Formula & Space group & Case & Functional & Remark & Result \\
\hline
Ba1 Ga1 O7 Y1 Zn3 (11-20) & P6$_3$mc, No. 186 & outermost layer half a layer of Zn$_2$O$_4$, subsurface BaYZnGaO$_3$ & r2SCAN & - & filled surface states above valence top 0.31 eV; tensile surface stress averaged over directions 0.2 N/m \\
wolframite-type nickel molybdate & - & - & r2SCAN+U & - & volume 10.6 Å³ per atom \\
copper magnesium iron oxide (Cu$_3$MgFe$_2$O$_8$) & R-3m, No. 166 & (11-20) surface plane, outermost layer half a layer of Cu$_2$O$_4$, subsurface CuMgFe$_2$O$_4$ & r2SCAN & - & outer atoms move out from slab middle (Cu) -0.47 Å \\
Ce-Co-Al compound CeCoAl & C2/m, No. 12 & (1 0 0) surface plane, outermost layer Al, subsurface Ce & r2SCAN & - & tensile surface stress averaged over directions 1.5 N/m \\
silver zirconium telluride (Ag$_2$ZrTe$_3$) & P2$_1$/m, No. 11 & - & r2SCAN+rVV10 & - & volume 28.6 Å³ per atom \\
Hf-Pd-In-Bi compound Hf$_2$Pd$_2$InBi & I-42d, No. 122 & (0 0 1) surface plane, outermost layer half a layer of Pd, subsurface Hf$_2$InBi, from the bulk band edges & HSE06 & - & ionization potential 4.19 eV \\
alpha-Al2O3 & R-3c & Hf on Al's site next to Si on Al's site & HSE06 & Hf_Al–Si_Al(-4) can rearrange into a lower defect; some electrons of Hf_Al–Si_Al(-4) may be the host's own & net spin moment (charge -4) 0 μB \\
Sr2(CN2)Cl2 & C2/m & S on Cl's site & r2SCAN with HSE06 band edges & - & unpaired electrons (charge +1) 0.00; unpaired electrons (charge 0) 1; unpaired electrons (charge -1) 0.00 \\
cesium hexachloroiridate(IV) & Fm-3m, No. 225 & (1 1 1) surface plane, outermost layer Cs, subsurface 3 Cl & r2SCAN+rVV10 & - & outer atoms move out from slab middle (Cs) -0.06 Å \\
Ba1 O7 Si2 Zn2 (1 1 0) & Cmcm, No. 63 & outermost layer 2 O, subsurface Si & r2SCAN & - & surface energy 0.76 J/m² \\
Ba$_2$LaRu$_{0.5}$Bi$_{0.5}$O$_6$ & P-1, No. 2 & random substitutional alloy & r2SCAN & - & volume 16.3 Å³ per atom \\
Ca3Ni4In4 & I-43m & (211) surface, ending in In over 2 In and, on the other side, ending in CaNiIn over 2 Ni & r2SCAN & - & mean surface energy 1.10 J/m²; mean tensile surface stress averaged over directions 0.9 N/m \\
tantalum niobium carbide (Ta$_3$NbC$_4$) & Cmmm, No. 65 & (0 1 0) surface plane, outermost layer Ta$_2$C$_2$, subsurface TaNbC$_2$ and, on the other side, outermost layer TaNbC$_2$, subsurface Ta$_2$C$_2$ & r2SCAN & - & mean surface energy 1.61 J/m²; mean tensile surface stress averaged over directions 3.8 N/m \\
aluminum nitride & - & silicon-for-aluminum substitution next to a lithium-for-aluminum substitution & HSE06 & another spin is within 0.1 eV & net spin moment (charge +1) 0 μB \\
monoclinic zirconia & - & germanium-for-zirconium substitution next to a germanium-for-zirconium substitution & HSE06 & - & metastable transition level above valence band (0/-1) 4.07 eV; metastable transition level below conduction band (0/-1) 1.14 eV; metastable transition level above valence band (-1/-2) 3.33 eV; metastable transition level below conduction band (-1/-2) 1.88 eV; metastable transition level above valence band (-2/-3) 4.45 eV; metastable transition level below conduction band (-2/-3) 0.76 eV \\
barium hexafluorotitanate & R-3m, No. 166 & gallium-for-titanium substitution & HSE06 & further charges may be stable & transition level above valence band (0/-1) 1.35 eV; transition level below conduction band (0/-1) 5.36 eV \\
tantalum pentoxide & Cm, No. 8 & chlorine-for-oxygen substitution, site 2a at 0.59 0 0.37 & r2SCAN with HSE06 band edges & further charges may be stable & transition level above valence band (+1/0) 4.03 eV; transition level below conduction band (+1/0) 0.61 eV \\
BaSb2Se4 & P21/c & Se vacancy, site 4e at 0.23 0.16 0.57 & HSE06 & further charges may be stable & transition level above valence band (+2/0) 0.70 eV; transition level below conduction band (+2/0) 0.95 eV \\
Ag2 La2 O2 Se1 Te1 & P4mm, No. 99 & vacant oxygen site & HSE06 & further charges may be stable & transition level above valence band (+2/+1) 0.84 eV; transition level below conduction band (+2/+1) 1.20 eV; transition level above valence band (+1/0) 1.76 eV; transition level below conduction band (+1/0) 0.29 eV \\
barium tungsten oxide (Ba$_2$WO$_5$) & Pnma, No. 62 & neutral vacant oxygen site, site 4a at 0 0 0, O-rich & r2SCAN & - & formation energy 5.61 eV \\
LaV2O6(IO3) & Pbcm & interstitial H & DD-RSH-CAM & - & transition level above valence band (+1/0) 2.05 eV; transition level below conduction band (+1/0) 3.26 eV \\
Ba3 F3 N1 & P2$_1$/m, No. 11 & hydrogen interstitial & HSE06 & - & transition level above valence band (+1/-1) 1.82 eV; transition level below conduction band (+1/-1) 0.46 eV \\
CsCl-type PrCd (1 1 1) & - & outermost layer Cd, subsurface Pr & r2SCAN & - & work function 3.60 eV \\
SrMg2As2 & P-3m1 & Se on As's site & HSE06 & further charges may be stable & transition level above valence band (+1/0) 1.92 eV; transition level below conduction band (+1/0) 0.03 eV \\
δ-tungsten trioxide & - & vacant oxygen site, site 2i at 0.22 0.03 1.01, in the growth that favours it most & r2SCAN with HSE06 band edges & further charges may be stable & formation energy with Fermi level at valence band top (charge +2) -4.11 eV; formation energy with Fermi level at valence band top (charge +1) -1.17 eV; formation energy with Fermi level at valence band top (charge 0) 1.79 eV \\
Zr3SiO8 & I-42m & - & r2SCAN & - & nearest neighbours (Si–O) 1.66 Å; nearest neighbours (Zr–O) 2.03 Å \\
Ba3 C1 Cl4 O3 (0 1 0) & Pnma, No. 62 & outermost layer Cl, subsurface Ba and O & r2SCAN & - & outer atoms move out from slab middle (Cl) 0.26 Å \\
Pd-Ga compound PdGa & P2$_1$3, No. 198 & (1 1 0) surface plane, outermost layer Ga, subsurface PdGa & r2SCAN & - & outer atoms move out from slab middle (Ga) -0.08 Å \\
V$_{0.25}$Mn$_{0.75}$B$_2$ & P6/mmm, No. 191 & random substitutional alloy & r2SCAN & - & mean sizes of spin moments in atomic spheres (Mn) 2.86 μB; mean sizes of spin moments in atomic spheres (V) 0.67 μB \\
K1 La1 Na1 Nb1 O5 & P4/nmm, No. 129 & vacant oxygen site, site 8j at 0.02 0.02 0.68, in the growth that favours it most & r2SCAN with HSE06 band edges & further charges may be stable & formation energy with Fermi level in mid gap -1.12 eV \\
Ni-Cu-Zn compound Ni$_2$CuZn$_3$ & P4/mmm, No. 123 & (0 0 1) surface plane, outermost layer Cu, subsurface Zn and, on the other side, outermost layer Zn, subsurface Ni, Zn and Ni & r2SCAN & - & mean surface energy 1.44 J/m²; mean tensile surface stress averaged over directions 1.9 N/m \\
titanium aluminum carbide (Ti$_4$AlC$_3$) & P6$_3$/mmc, No. 194 & (10-11) surface plane, outermost layer Ti, subsurface C (out of TiC), Al, Ti, Ti, Ti, C, C, TiC, Ti, Al, C and Ti and, on the other side, outermost layer Al, subsurface Ti, Ti, C, TiC, Al, C, Ti, Ti, Ti (out of TiC), Ti, C, C, C and TiC & r2SCAN & - & mean surface energy 2.32 J/m²; mean tensile surface stress averaged over directions 2.2 N/m \\